Simulation summary

When TiMo₂Cu (space group P4mm, No. 99) is calculated with r2SCAN meta-GGA, the N(E) within ~0.2 eV of EF is 0.897 states/eV per atom and the mean magnitude of the group velocity on the Fermi surface is 2.536 10⁵ m/s.
We ran HSE06 hybrid DFT on BaAuGa₂ (space group Cmcm, No. 63) and found that its N(E) within ~0.2 eV of EF is 0.412 states/eV per atom, its modulus of rigidity (Hill average) is 22.29 GPa, its E_VRH is 57.96 GPa, its isotropic Poisson ratio (VRH) is 0.300, its longitudinal sound speed in the polycrystalline material is 3.154 km/s and its polycrystalline shear wave velocity is 1.686 km/s.
When Ta3Hf2W3 (space group Immm) is calculated with GGA-PBEsol, the N(E) within ~0.2 eV of EF is 1.056 states/eV per atom.
We ran HSE06 hybrid DFT on WPt₂Se₃Te₃ (space group Cm, No. 8) (4 GPa) and found that its N(E) within ~0.2 eV of EF is 0.496 states/eV per atom.